With DFT-HSE06, we obtain for Cs3Bi2ScS6 (cesium bismuth scandium sulfide) (space group C2/m) a theoretical band gap of 2.49 eV. Calculations on C7H12Cl3NO4 (space group P-1) with r2SCAN+rVV10 yield a theoretical band gap of 4.60 eV. With GW (G0W0 from r2SCAN), we obtain for Dy2Be2GeO7 (space group P-421m) (remark: 4f levels left out) a theoretical band gap of 7.31 eV. With DFT-HSE06, we obtain for CsHg2VBr8 (cesium mercury vanadium bromide) (space group P-1) a theoretical band gap of 2.55 eV. With DFT-HSE06, we obtain for Rb2K2ZnSb2 (rubidium potassium zinc antimonide) (space group R-3m) a theoretical band gap of 1.44 eV. With DFT-r2SCAN, we obtain for intermetallic GdPt2In (space group P63/mmc) a theoretical band gap of 0.00 eV. With DFT-r2SCAN, we obtain for LaB3F12 (space group P63/m) a theoretical band gap of 6.37 eV. Calculations on Tl2CdFeF6 (thallium cadmium iron fluoride) (space group Immm) with DFT-HSE06 yield a theoretical band gap of 2.31 eV. Calculations on C16H16N2O4S (space group P21) with DFT-HSE06 yield a theoretical band gap of 2.72 eV. Calculations on C16H18Br2Sn (space group P21) with r2SCAN+rVV10 yield a theoretical band gap of 4.07 eV. Calculations on RaSb2Cl12 (space group P1) with r2SCAN+rVV10 yield a theoretical band gap of 2.25 eV. Calculations on CsCaInS3 (cesium calcium indium sulfide) (space group Cmcm) with DFT-HSE06 yield a theoretical band gap of 3.07 eV.